Calculated properties

| Crystal | Symmetry | Theory | Remark | B<sub>0</sub> [GPa] |
|---|---|---|---|---|
| orthorhombic zirconium manganese boride (Zr<sub>2</sub>MnB<sub>4</sub>) | Immm | HSE06 | doubtful | 177 |
| tetragonal Mg<sub>2</sub>WAu<sub>3</sub> intermetallic | P4/mmm | PBEsol | - | 134 |
| cubic CaLuZn<sub>4</sub> intermetallic | F-43m | PET-OMat-S (machine-learned potential) | - | 59 |
| orthorhombic titanium tantalum niobium carbide (TiTa<sub>2</sub>NbC<sub>4</sub>) | Pmm2 | PBEsol | - | 319 |
| orthorhombic yttrium indium sulfide (YInS<sub>3</sub>) | Cmc2<sub>1</sub> | rVV10 | - | 38 |
| monoclinic yttrium scandium oxide (Y<sub>3</sub>Sc<sub>5</sub>O<sub>4</sub>) | C2 | MACE-MPA-0 (machine-learned potential) | - | 103 |
| orthorhombic strontium lutetium silver selenide (SrLuAgSe<sub>3</sub>) | Cmcm | MACE-MPA-0 (machine-learned potential) | - | 44 |
| orthorhombic Ti<sub>3</sub>Cu<sub>2</sub>NiGaAl<sub>2</sub> | Amm2 | SevenNet-0 (machine-learned potential) | doubtful: it relaxed to a cell whose proportions differ from the given one's by over 8% | 126 |
| hexagonal Ta<sub>4</sub>N<sub>2</sub>PAs | P-6m2 | MACE-MPA-0 (machine-learned potential) | - | 266 |
| rhombohedral RhMg intermetallic | R-3m | PET-OMAD-S (machine-learned potential) | - | 122 |
| orthorhombic TaPt intermetallic | Cmcm | r2SCAN | - | 252 |
| trigonal zirconium tantalum nitride (ZrTaN<sub>2</sub>) | P-3m1 | PET-OMAD-S (machine-learned potential) | - | 267 |
| Hf2AgCu | P4/mmm | PET-OMAD-S (machine-learned potential) | - | 118 |
| Mg4Ag3PtSb4 | P-43m | PET-OMAD-S (machine-learned potential) | - | 68 |
| tetragonal CoPt<sub>2</sub>Sn intermetallic | P4/mmm | PET-OMat-S (machine-learned potential) | not the ground state | 165 |
| Sr2MnSO6 | Fm-3m | PBEsol | not the ground state | 156 |
| CuGeTe | Pmn21 | PET-MAD-S 1.6 (machine-learned potential) | - | 70 |
| trigonal MgPb<sub>2</sub>SSe<sub>2</sub> | P-3m1 | PBEsol | - | 59 |
| hexagonal CoSiN<sub>2</sub> | P6<sub>3</sub>/mmc | MACE-MPA-0 (machine-learned potential) | - | 218 |
| rhombohedral Ta<sub>2</sub>CSn | R-3m | MACE-MPA-0 (machine-learned potential) | - | 183 |
| tetragonal zirconium aluminum germanide (Zr<sub>4</sub>AlGe) | I422 | PBEsol | - | 117 |
| monoclinic In<sub>3</sub>Ga<sub>3</sub>Sb<sub>2</sub>P<sub>4</sub> | Cm | PET-OMat-S+D3(BJ) (machine-learned potential) | - | 60 |
| tetragonal YAuIn<sub>5</sub> intermetallic | P4/mmm | PBEsol | - | 67 |
| cubic MnNi<sub>7</sub> intermetallic | Fm-3m | MACE-MPA-0 (machine-learned potential) | - | 198 |